First-principles data

- Mg3 O2 Se1 [Immm]: PBEsol+D3(BJ) heat of formation -2.02 eV per atom
- BaSrAl4 [Imm2]: r2SCAN+D3(BJ)+SOC heat of formation -0.28 eV per atom
- In4 N1 P3 [P3m1]: r2SCAN+rVV10 heat of formation -0.16 eV per atom
- Ni2Cd3 intermetallic [P-3m1]: PET-OMat-S (machine-learned potential) heat of formation 0.06 eV per atom
- silver indium scandium oxide (Ag2InScO4) [P-3m1]: DFT-PBEsol heat of formation -1.71 eV per atom
- HfZrSn [P4/nmm]: DFT-PBEsol heat of formation -0.46 eV per atom
- Cd3MgSeTe3 [Pmm2]: OFR2 heat of formation -0.63 eV per atom
- ordered Zr0.5Ti0.5Se2 [C2/m]: r2SCAN+rVV10 heat of formation -1.42 eV per atom
- Al1 As1 B3 N3 [Pm]: SevenNet-l3i5 (machine-learned potential) heat of formation -0.60 eV per atom
- hafnium zirconium boride (HfZr2B6) [P6/mmm]: DFT (LDA) heat of formation -1.14 eV per atom
- NbTe [P63/mmc]: DFT (r2SCAN) heat of formation -0.17 eV per atom
- AlScZr2 [Pmm2]: DFT (r2SCAN) heat of formation -0.20 eV per atom
- Hg1 K2 S4 Si1 [I-42m]: DFT-PBEsol heat of formation -0.79 eV per atom
- hafnium nickel phosphide (HfNiP) [P63/mmc]: hybrid DFT (HSE06) heat of formation -1.20 eV per atom
- indium gallium aluminum antimonide (InGa2Al2Sb5) [R3m]: r2SCAN+D4+SOC (remark: doubtful: it includes the strain energy of another functional's geometry) heat of formation -0.21 eV per atom
- Sc3PtZn3Si2 [P-62m]: r2SCAN+SOC heat of formation -0.82 eV per atom